Q: What does r²SCAN give for Ge₅C [P2₁, No. 4] (remark: doubtful: it relaxed to a cell whose proportions differ from the given one's by over 8%)?
A: The volume is 17.3 Å³/atom.